Calculated properties

According to ωB97X-D3(BJ), gaseous ClCN (name: cyanogen chloride) has a zero-point energy EZP of 0.246 eV.
At the HSE06 on r2SCAN geometries level, a Zn atom (bonded to 4 O; 2.42 Å from the defect) at interstitial H (charge -1; as H on metal; nearest metals In at 1.9 Å, Zn at 1.9 Å, Zn at 2.4 Å, In at 2.5 Å and Ga at 3.2 Å) in amorphous mixed oxide of indium, gallium and zinc in the atomic proportions 5:1:6 (remark: such values missed their lab check; a learned potential made the glass; usually not the lowest form at this charge) shows a ⁶⁷Zn quadrupolar coupling constant C_Q of 11.3 MHz.